First-principles data

r²SCAN run on Ag_Cu substitution at the (101)[010] STGB in θ-CuAl2, with 1.08 solute atoms per square nanometre (remark: a lower structure of the clean boundary exists) finished: shortest Ag-Al contact = 2.55 angstrom, shortest Ag-Cu contact = 2.58 angstrom, q_Bader(Ag solute) = -1.96 e, grain boundary expansion relative to the clean boundary, measured along the boundary normal = 0.06 angstrom
r²SCAN run on substitutional Ag on Al sites at the Σ5 (210)[001] STGB in L1₂ Al3Sc, with 0.89 solute atoms per square nanometre finished: shortest Ag-Al contact = 2.53 angstrom, shortest Ag-Sc contact = 3.13 angstrom, grain boundary expansion relative to the clean boundary, measured along the boundary normal = -0.02 angstrom